DFT results

Crystal	System	Method	⟨d(Ge-Ge)⟩ to the surface before the kick [Å]
Cl/Ge(100)-(2×1) (two Cl per dimer, one on each atom)	recoil ejection of Ge from the surface, outward normal kick, Ge site with 4 Ge-Ge bonds to the surface, 3.28 Å down from the uppermost atom, 1.28 nm² surface cell at 0 K	DFT-r2SCAN	2.46